We ran LDA on wurtzite AlN alloyed with Lu at 8.33% of the cation sites ((0001) thin film under +1% biaxial strain, one quasirandom Al$_{44}$Lu$_{4}$N$_{48}$ supercell, monodomain state) (remark: the same calculation in r2SCAN+rVV10 missed its lab check) and found that its effective piezoelectric coefficient d$_{33}$,f of a clamped film along the film normal is 7.22 pm/V.
When WO(OH)Cl2 adsorbed on W(110) is calculated with rev-vdW-DF2 (remark: this method missed its lab check; some starts fell apart, so it may be short-lived), the formation energy (reference phases: W(s), HCl(g), H$_{2}$O(g), H$_{2}$(g)) is -4.89 eV.
We ran r2SCAN on r2SCAN+rVV10 geometries on a surface Ru atom (bonded to 2 H and 9 Ru; level with the adsorbate-free surface's top heavy atom; one of 2 alike) beside reacted Mo(NMe2)4 (turned into C8H25MoN4 (with H from the slab, on Ru)) on H-covered Ru(0001) (θ = 1 ML, fcc sites) (0.99 nm⁻² coverage) (remark: other products may be lower) and found that its atoms-in-molecules (AIM) charge on Ru in the ground state is 0.06 e and its QTAIM charge of Ru in the presence of the core hole, including the hole's charge is -0.24 e.
When an unsupported 2-cation-layer HfO$_{2}$ (101) slab cleaved from the tetragonal P42/nmc phase (indexed using lattice constants 3.6 × 3.6 × 5.2 Å, uncoated, variable-cell relaxation in plane, as-cut area basis) is calculated with r2SCAN+rVV10 (remark: not checked against measurements; the film left that phase as it relaxed, and what it became depends on the search), the slab energy in excess of the bulk crystal divided by the total area of both surfaces is 1.075 J m-2, the energy above the bulk monoclinic (P21/c) polymorph is 877.9 meV per cation and the magnitude of the vacuum-level step across the film is 0.00 eV.
We ran r2SCAN+rVV10 on the reaction O-H* + Ru(EtCp)2 → O-Ru(EtCp)* + EtCpH (Ru(EtCp)2 = bis(ethylcyclopentadienyl)ruthenium) at a full inhibitor layer of methanesulfonic acid (bound by MeSO3H + OH* → CH3SO3* + H2O; 0.7 per nm²) on methylated a-SiO$_{2}$ slab modeling SiOCH, bearing 2.8 Si-CH$_{3}$ groups and 1.4 OH groups per nm² (slab cell with a surface area of 1.45 nm²) (remark: one patch of a glass that a learned potential made; the slab may have a lower form) and found that its d(H–C) of the reacting pair at the TS is 1.35 Å, its d(Ru–O) of the reacting pair at the TS is 2.14 Å, its d(O–H) of the reacting pair at the TS is 1.26 Å, its shortest reacting Ru–C distance at the TS (of 5) is 2.16 Å and its longest reacting Ru–C bond distance in the transition-state structure, of 5 is 3.05 Å.
When tin-doped Hf$_{0.5}$Zr$_{0.5}$O$_{2}$ in the polar Pca2_1 phase, Sn on 6.25% of cation sites (fully relaxed, single Hf$_{15}$Zr$_{15}$Sn$_{2}$O$_{64}$ SQS) is calculated with LDA (remark: not checked against measurements), the bulk modulus K (VRH) is 223 GPa and the shear modulus G (VRH) is 113 GPa.
When the reaction Cu(hfac)2* → Cu(hfac)* + hfac* on Al-terminated θ-CuAl2(001) precovered with 2.7 C2H5 per nm² (1.83 nm² cell, hfac: hexafluoroacetylacetonate) is calculated with harmonic transition-state theory on r2SCAN+rVV10//rev-vdW-DF2 (remark: the same calculation in rev-vdW-DF2 missed its lab check on clean surfaces' barriers; the surface itself rearranges; DFT didn't follow the whole path; may be too fast, as any rise to the separated fragments isn't counted), the decadic logarithm of the reactive sticking coefficient at 300 °C in the absence of blocking by the layer is 0.0.
When the gas-phase dissociative ionization e⁻ + Hf(NMe2)2(NEtMe) → Hf(NMe2)(NEtMe) + NMe2⁺ + 2 e⁻ is calculated with B2GP-PLYP-D3(BJ)//ωB97X-D3(BJ) (remark: not checked against measurements; a ground state's spin is unsure; the ion is taken intact, though it has a lower isomer), the thermochemical threshold at 0 K is 12.67 eV.
We ran r2SCAN with HSE06 band edges + a hydrogenic model with r2SCAN's band mass on H on O's site in bixbyite In2O3 (Ia-3) (in the growth that favours it most, with chemical potentials relative to the elements of -0.71 eV for H and -3.07 eV for O) (remark: not checked against measurements) and found that its formation energy (charge 0, Fermi level at VBM) is 1.12 eV.
When an O atom (neighbours Ga at 1.81 Å (which has 4 O), Zn at 1.96 Å (4 O), Zn at 1.96 Å (4 O); 2.81 Å from the defect) at an O vacancy (charge 0; the missing O was bonded to 1 In, 1 Ga and 2 Zn; nearest metals In at 1.7 Å, Ga at 1.7 Å, Zn at 2.4 Å, Zn at 2.8 Å and In at 3.6 Å) in amorphous InGaZnO4 is calculated with r2SCAN (remark: such values missed their lab check; a learned potential made the glass), the ¹⁷O quadrupole coupling C_Q (eQV_zz/h) is 4.91 MHz and the EFG tensor asymmetry is 0.77.
We ran r2SCAN-D4//ωB97X-D3(BJ) on the splitting of a free GeH$_{2}$(NH$_{2}$)$_{2}$ molecule into neutral GeH(NH$_{2}$)$_{2}$ and H fragments (remark: not checked against measurements) and found that its bond dissociation energy (BDE) at 0 K is 3.26 eV.
We ran r2SCAN+rVV10 on Pca2_1 Hf$_{0.5}$Zr$_{0.5}$O$_{2}$:(Al,Ga) with 3.12% Al and 3.12% Ga on the cation sublattice and 1.56% charge-compensating V_O on the O sublattice (0 GPa, one Hf$_{15}$Zr$_{15}$AlGaO$_{63}$ quasirandom supercell, spatially uniform +P to −P switching, cross-plane oxygen motion through Pbcm) and found that its volume per cation site at the transition state is 32.46 Å³ and its calculated band gap (at the transition state) is 3.9 eV.
We ran RPBE on rescaled rev-vdW-DF2 geometries on Ir_Ti in TiSi$_{2}$(111) (C54 phase, Si-terminated, site depth 4.7 Å) (lattice constants ordered a < b < c) (remark: the same calculation in rev-vdW-DF2 missed its lab check on pure metals; the clean surface is partly reconstructed) and found that its E$_{f}$(Ir_Ti) with respect to solid Ir and Ti is 0.90 eV.
We ran HSE06 on an interstitial H$_{2}$ molecule in amorphous In-Ga-Zn oxide (In:Ga:Zn = 3:1:1) (averaged over sites lining the voids) (remark: a learned potential made the glass; not checked against measurements) and found that its smallest single-jump activation barrier for converting H$_{2}$ into one metal-coordinated H and one OH (q = 0) is 0.56 eV and its lowest E$_{m}$ (single H$_{2}$ hop, q = 0) is 1.07 eV.
We ran PBEsol on interstitial N at the coincidence interface of Pnma NiSi(010) with Ta-terminated WC-type TaN(0001) (area per solute 1.42 nm², supercell with 5:19 surface cells, rotation angle 7.4°, in-plane strains in TaN of 3.5% and -3%) (remark: the same calculation in r2SCAN missed its lab check; an idealized interface, with no sites tried inside the TaN; the conductor would break within itself first) and found that its Δ(2γ_int) per solute atom in the Rice-Wang model, solute on the TaN fracture surface (negative = embrittling) is -1.75 eV.
We ran r2SCAN+rVV10 with HSE06 band edges on a palladium-on-molybdenum substitution in molybdenite (molybdenum(IV) sulfide) (P6$_{3}$/mmc, no. 194) (remark: a lower state may be missing; such peaks were too low in GaN) and found that its emission peak energy for radiative electron capture in charge state 0 is 0.67 eV.
When Al(acac) adsorbed on Al/Co-terminated CoAl(110) (acac: acetylacetonate) is calculated with rev-vdW-DF2, the smallest bond length between Al of the adsorbate and Co of the surface is 2.34 Å, the shortest Al_ads–Al_surf distance is 2.80 Å, the longest C-C bond length in the adsorbate is 1.49 Å, the d_Al–O of the adsorbed species is 1.84 Å and the d_C–O of the adsorbed species is 1.30 Å.
When the aqueous cleavage of the Si-C bond of Si(OH)3-CH=CH2 (a cluster model of a low-k film, as made or after a plasma) by F⁻ (3 additional explicit water molecules, 1 M etchant, associative mechanism) is calculated with LC-ωPBE-D3(BJ)/SMD//B3LYP-D4 (remark: this method missed its lab check), the maximum Gibbs energy rise from the reactants or any minimum to a later transition state at 25 °C is 157.8 kJ/mol and the decadic logarithm of the Eyring–Polanyi rate per bond in s⁻¹ at 25 °C with etchant at 1 mol dm⁻³ is -14.8.
We ran a collision-limit estimate on ωB97M(2)//PBE0-D3(BJ) on the gas-phase reaction SnMe3(NSi2H6) → SnMe3 + NSi2H6 (NSi2H6: disilylamido) (remark: not checked against measurements) and found that its upper-bound log10 k(p→∞) at 200 °C, with k in s⁻¹ is -22.1, its upper-bound log10 k(p→∞) at 300 °C, with k in s⁻¹ is -14.9 and its upper-bound log10 k(p→∞) at 400 °C, with k in s⁻¹ is -9.8.
When O vacancy in the vicinity of the a-InGa$_{3}$Zn$_{2}$O$_{8}$/a-Al$_{2}$O$_{3}$ interface (d = 4.0 Å from interface 2 into a-Al$_{2}$O$_{3}$, local coordination 3 × Al) is calculated with HISS (remark: one site in one model; shallow levels aren't counted; the defect moves or rebonds away from this site; a lower structure may be missing), the Fermi-level-independent charge state in the band gap of amorphous InGa$_{3}$Zn$_{2}$O$_{8}$ is 2 e.
We ran ωB97X-D3(BJ) on gaseous BH2(tBu) (name: (tert-butyl)borane) and found that its B–H distance (center to ligand) is 1.203 Å, its B–C distance (center to ligand) is 1.565 Å, its angle C-B-H is 121 deg and its H–B–H valence angle is 119 deg.
We ran r2SCAN+rVV10 + transition-state theory with a kT/h prefactor on a near-interface Ge dangling bond with two Si and one Ge back-bonds at SiO$_{2}$ on strain-relaxed Si$_{0.5}$Ge$_{0.5}$(001) (0.9 Å into the Si0.5Ge0.5 from interface 1, total charge 0, reaction: Ge• + H2O → Ge-OH + H) (remark: one path at one site in one model; the released atom ends up bonded, not free; not checked against measurements) and found that its log10 k$_{f}$ (k$_{f}$ in s⁻¹, ZPE-corrected) at 125 °C is 4.1 and its log10 k$_{f}$ (k$_{f}$ in s⁻¹, ZPE-corrected) at 400 °C is 7.9.
We ran PBEsol on rescaled r2SCAN geometries on an interstitial oxygen atom in AlSc (Pm$\bar{3}$m, no. 221) (ground-state configuration, O adjacent to 2 Al and 4 Sc, for H$_{2}$O reacting to give dissolved O and free H$_{2}$) (remark: not checked against measurements) and found that its heat of solution without zero-point correction is -2.12 eV and its solution energy including r2SCAN zero-point energy is -2.34 eV.
We ran HSE06+rVV10 on r2SCAN+rVV10 geometries on lone zinc adatom on suspended monolayer 1H-WSe$_{2}$ with a tungsten monovacancy (adsorbed from above, 80-atom sheet supercell) and found that its top filled electronic level, measured from the vacuum level on the side where the atom sits is -5.39 eV and its LUMO energy referenced to vacuum at the atom-bearing face is -4.75 eV.
When Ge on Hf's site in HfSiO4 (I41/amd) (charge -2, atom: O with 1 Si at 1.60 Å and 1 Hf at 2.12 Å, 2.2 Å from the defect) is calculated with PBEsol ΔSCF on r2SCAN geometries (remark: such values missed their lab check), the ΔE$_{B}$(O 1s) relative to the perfect crystal is -1.29 eV.
We ran B2GP-PLYP-D3(BJ)//ωB97X-D3(BJ) on dissociative electron capture by gaseous In(NCO)$_{2}$ to form the In(NCO)⁻ anion and neutral NCO (remark: not checked against measurements) and found that its thermochemical threshold at 0 K is 1.17 eV.
We ran r2SCAN-D4//PBE0-D3(BJ) on the gas-phase reaction MoCl5(OEt) → MoCl5 + OEt (remark: not checked against measurements) and found that its bond dissociation enthalpy, ΔH_298 is 210.8 kJ/mol.
When the gas-phase ion-pair formation e⁻ + CF3CHF → CF3CF⁺ + H⁻ + e⁻ (parent molecule: 1,2,2,2-tetrafluoroethyl radical) is calculated with B2GP-PLYP-D3(BJ)//ωB97X-D3(BJ) (remark: not checked against measurements), the thermochemical threshold at 0 K is 13.98 eV.
When the isolated neutral Na–Lu diatomic system (projectile: Lu, target: Na at rest, energy: lab frame, scattering: classical, potential: repulsive part, state: lowest found) is calculated with scalar-relativistic r2SCAN (remark: not checked against measurements), the nuclear stopping cross section at 861 eV is 629 eV Å², the nuclear stopping cross section at 2583 eV is 1080 eV Å², the nuclear stopping cross section at 8611 eV is 1870 eV Å² and the nuclear stopping cross section at 25832 eV is 2810 eV Å².
We ran LAK + Landauer transport on bcc Mo Σ33 (33.6°) asymmetric grain boundary ($\bar{2}$ $\bar{1}$3 5)/($\bar{3}$ $\bar{3}$ 2) with an O interstitial (position 18 in the MLIP stability order of 90 sites (most stable = 1), coverage of 0.72 solute atoms per nm²) (remark: the same calculation in r2SCAN missed its lab check on pure metals' clean boundaries) and found that its increase in resistance-area product over the clean boundary is 0.052 fΩ m², its specific resistance is 0.938 fΩ m², its average electron reflection coefficient, incident from the ($\bar{2}$ $\bar{1}$3 5) grain is 52.6 %, its average electron reflection coefficient, incident from the ($\bar{3}$ $\bar{3}$ 2) grain is 52.1 % and its area-normalised Landauer conductance, G/A is 0.5584 ×10¹⁵ S/m².
When the W_Si substitutional defect at the (112) symmetric [1$\bar{1}$0]-tilt grain boundary in C11b WSi$_{2}$ (preferred site, one antisite in every 0.82 nm²) is calculated with r2SCAN, the nearest-neighbour W-Si distance of the antisite atom is 2.41 Å, the d$_{min}$(W-W) from the antisite atom is 2.60 Å, the net Bader charge of the antisite W is 0.31 e and the Voronoi volume at the W antisite site is 16.2 Å³.
We ran RPBE//rev-vdW-DF2 on the surface reaction Ta(CH$_{3}$)$_{2}$_ads → Ta(CH$_{3}$)_ads + CH$_{3}$_ads on TaSi$_{2}$(10$\bar{1}$2), Si termination and found that its forward activation barrier from the adsorbed reactant is 0.14 eV.